DFT (r2SCAN) predicts that LaCo2H6 (P6/mmm) (no spin) has a density ρ of 5.84 g/cm^3, a cohesive energy of 3.34 eV atom⁻¹ and a density of states at the Fermi energy of 1.258 per eV per atom.
DFT (r2SCAN) gives Li2MnP2 (I-42d) a density ρ of 2.36 g/cm^3, an energy relative to competing phases of 196 meV per atom, a cohesive energy of 3.14 eV atom⁻¹ and a density of states at the Fermi energy of 0.23 per eV per atom.
DFT (r2SCAN) gives MoMnP (Pnma) a density ρ of 7.92 g/cm^3, a cohesive energy of 4.59 eV atom⁻¹ and a density of states at the Fermi energy of 0.445 per eV per atom.
rev-vdW-DF2 gives Cd(OCN)2 (P-3m1) a density ρ of 3.10 g/cm^3 and an energy relative to competing phases of 171 meV per atom.
DFT (r2SCAN) predicts that BaPd2AsP (I4/mmm) has a density ρ of 7.37 g/cm^3, an energy relative to competing phases of 15 meV per atom, a cohesive energy of 4.16 eV atom⁻¹ and a density of states at the Fermi energy of 0.32 per eV per atom.
DFT (r2SCAN) gives NaSn4 (I4/m) a density ρ of 5.84 g/cm^3, a cohesive energy of 2.82 eV atom⁻¹ and a density of states at the Fermi energy of 0.343 per eV per atom.
r2SCAN+D4 predicts that UOF4 (uranium oxytetrafluoride) (I4/m) has a density ρ of 6.07 g/cm^3.
DFT (PBEsol) gives MgHgCd (I4mm) a density ρ of 8.98 g/cm^3 and a density of states at the Fermi energy of 0.26 per eV per atom.
DFT (r2SCAN) gives VGaAl2 (P4/nmm) a density ρ of 5.06 g/cm^3, a cohesive energy of 3.96 eV atom⁻¹ and a density of states at the Fermi energy of 0.19 per eV per atom.
DFT (r2SCAN) gives SrCN2 (strontium cyanamide) (I4/mcm) a density ρ of 3.80 g/cm^3, an energy relative to competing phases of 30 meV per atom and a cohesive energy of 5.70 eV atom⁻¹.
r2SCAN+rVV10 predicts that Na4Al3Si3O12Cl (P-43n) has a density ρ of 2.33 g/cm^3, an energy relative to competing phases of -14 meV per atom and a cohesive energy of 5.80 eV atom⁻¹. In experiments on it, the density is 2.3 g/cm³ (sodalite, calculated from X-ray cell).
DFT (r2SCAN) gives LaRh2B2C (I4/mmm) a density ρ of 8.08 g/cm^3, an energy relative to competing phases of -19 meV per atom, a cohesive energy of 6.47 eV atom⁻¹ and a density of states at the Fermi energy of 0.33 per eV per atom.
r2SCAN+D4 predicts that Si2OBr6 (R-3) has a density ρ of 2.99 g/cm^3 and an energy relative to competing phases of 40 meV per atom.
r2SCAN+rVV10 predicts that Tl3SbS3 (R3m) has a density ρ of 7.13 g/cm^3, an energy relative to competing phases of -8 meV per atom and a cohesive energy of 3.15 eV atom⁻¹.
DFT (r2SCAN) predicts that NaNiP3 (Cmmm) (no spin) has a density ρ of 3.66 g/cm^3, a cohesive energy of 3.45 eV atom⁻¹ and a density of states at the Fermi energy of 0.37 per eV per atom.
DFT (r2SCAN) predicts that Y6Th9P16 (R-3m) has a density ρ of 6.61 g/cm^3, a cohesive energy of 6.00 eV atom⁻¹ and a density of states at the Fermi energy of 0.288 per eV per atom.